Computed values

Task: estimate the r2SCAN + T-matrix and Boltzmann transport result for Cr on the Si site in β-SiC (defect conc. 1E20/cm³, zero charge, 2 unpaired e⁻) (remark: this method missed its lab check; leaves out scattering by the defect's spin or reorientation).
Answer: average phonon-defect scattering rate at 2 THz 0.11 ns⁻¹, average phonon-defect scattering rate at 3 THz 0.69 ns⁻¹, average phonon-defect scattering rate at 4 THz 3.1 ns⁻¹, average phonon-defect scattering rate at 6 THz 86 ns⁻¹, average phonon-defect scattering rate at 8 THz 120 ns⁻¹ and average phonon-defect scattering rate at 12 THz 58 ns⁻¹